Calculated properties

At the r2SCAN+rVV10 level, the (113) surface of MnTaN2 (space group Cmcm) shows a work function of 4.2 eV.